DFT results

| formula | symmetry | case | theory | remark | result |
|---|---|---|---|---|---|
| monoclinic Na<sub>2</sub>AcYTe<sub>4</sub> | P2/m | - | r2SCAN | - | hole mass (harmonic mean over directions) 0.460 m_e; highest zone-centre vibration of the computed cell 168.9 cm⁻¹ |
| tetragonal Ta<sub>2</sub>NbC<sub>2</sub>Si | I4mm | - | PBEsol | - | bulk modulus 213 GPa |
| triclinic K<sub>2</sub>Al<sub>2</sub>SeS<sub>3</sub> | P1 | - | PET-MAD-S 1.6 (machine-learned potential) | - | bulk modulus 17 GPa |
| orthorhombic LaO<sub>2</sub> | Immm | - | SOGGA11-X | - | computed band gap 6.67 eV |
| NaZn2GaO4 | I-42m | -1% biaxial strain in the (110) plane | r2SCAN | - | volume 12.1 Å³ per atom |
| trigonal TaNb<sub>2</sub>HfC<sub>4</sub> | P3m1 | - | PBEsol | - | volume 13.3 Å³ per atom |
| orthorhombic HfPt<sub>5</sub> | Cmmm | - | LDA | - | density of states within about 0.2 eV of the Fermi level 0.749 states/eV per atom |
| TiAlO₃ | R3̄, No. 148 | under biaxial strain of +1% in the (0001) plane | MACE-MPA-0 (machine-learned potential) | - | volume 9.8 Å³ per atom |
| orthorhombic ScGaAlN<sub>3</sub> | Imm2 | at 7.5 gigapascals | LDA | - | volume 9.2 Å³ per atom |
| tetragonal AuPd<sub>3</sub> | I4/mmm | fixed AuCu<sub>3</sub> cell | HSE06 | - | density of states within about 0.2 eV of the Fermi level 0.900 states/eV per atom; mean Fermi velocity 3.752 10⁵ m/s |
| Be3HgTe4 | P-43m | - | PET-OMAD-S (machine-learned potential) | - | volume 25.0 Å³ per atom |
| cubic PdAl | P2<sub>1</sub>3 | shear strain of +0.75% between the [110] and [001] directions | HSE12s | - | computed band gap 0.00 eV |
| orthorhombic Li<sub>3</sub>Lu<sub>2</sub>ScPt<sub>3</sub>Sn<sub>3</sub> | Imm2 | - | r2SCAN | - | volume 17.7 Å³ per atom |
| anti-ThCr2Si2-type La<sub>2</sub>BiO<sub>2</sub> | - | (001) biaxial strain, ε<sub>∥</sub> = +1.6%, ε<sub>⊥</sub> = 0 | WC | - | computed band gap 0.00 eV |
| rhombohedral CdSiF<sub>6</sub> | R-3 | - | PBEsol | doubtful | hole mass (harmonic mean over directions) 2.735 m_e |
| hexagonal SrCo<sub>3</sub>Ga<sub>2</sub> | P6/mmm | - | LDA | doubtful | net magnetic moment 0.22 μB per atom |
| Cs2NaTaSe4 | I-42m | - | MN12-SX | - | computed band gap 2.79 eV |
| AlIn2As3 | P6322 | - | HISS | - | computed band gap 0.00 eV |
| monoclinic BeCd<sub>2</sub>Se<sub>3</sub> | Cc | - | PBEsol | - | bulk modulus 59 GPa |
| rhombohedral HfZr<sub>2</sub>S<sub>6</sub> | R-3 | - | PET-OMat-S+D3(BJ) (machine-learned potential) | - | formation energy -1.68 eV per atom |
| orthorhombic B<sub>6</sub>N<sub>5</sub>P | Pmm2 | - | PBEsol | without LO-TO splitting | highest zone-center phonon frequency 1159 cm⁻¹ |
| tetragonal BeSnGe<sub>2</sub>P<sub>4</sub> | I-4 | - | HSE06 | - | lowest optical phonon at the zone centre (negative if imaginary) 76.01 cm⁻¹ |
| cubic LiHfPtGa | F-43m | - | r2SCAN+rVV10 | - | computed band gap 1.62 eV |
| monoclinic Ru<sub>2</sub>RhCo | P2/m | - | r2SCAN | - | density 11.80 g/cm³; mean distance to the nearest neighbour 2.619 Å; lattice constant a 4.527 Å; lattice constant b 2.635 Å; lattice constant c 4.550 Å; β of the conventional cell 109.3 ° |